Calculations on the band of the rock of CH2 bonded to C and O (mixed with the bend of OH bonded to C and Hf; skeletal bend at OH bonded to C and Hf; the 3rd highest in wavenumber of 3 such; one mode per cell) at the reacting site after the step O-HfCl3* + glycol → O-HfCl2(OCH2CH2OH)* + HCl (earlier: HfCl4 binds at O-H and loses Cl as HCl) on hydroxylated α-cristobalite SiO2(101) (single silanols, 4.9 OH/nm²) (cell area 1.6 nm²) with DFT (PBEsol) (remark: such values missed their lab check in r2SCAN+rVV10; another conformer than in r2SCAN+rVV10; the product may have lower forms) yield a harm. freq. of 570 cm⁻¹.